| Formula | Space group | Functional | Remark | Energy relative to the R3̄m ordering [meV/atom] |
|---|---|---|---|---|
| Nb₂CN | No. 74 | GGA-PBEsol | doubtful | 13.17 |
| lead tin sulfide PbSnS₂ | No. 74 | r2SCAN+SOC | doubtful: it includes the strain energy of another functional's geometry | 2.574 |
| ordered Sc₀.₅Ga₀.₅N | No. 227 | revPBE | doubtful: it includes the strain energy of another functional's geometry | 4.496 |
| iron cobalt silicide FeCoSi₄ | No. 227 | revPBE | doubtful: it includes the strain energy of another functional's geometry | 0.376 |
| Hf₂CN | No. 227 | LDA | doubtful: it includes the strain energy of another functional's geometry | 0.178 |
| ordered Sr₀.₅Ca₀.₅F₂ | No. 123 | GGA-PBEsol | - | 1.091 |
| Mg-Al compound MgAl | No. 74 | AM05 | doubtful: it includes the strain energy of another functional's geometry | -17.30 |
| MgZnO2 | P4/mmm | SevenNet-l3i5 (machine-learned potential) | - | 0.486 |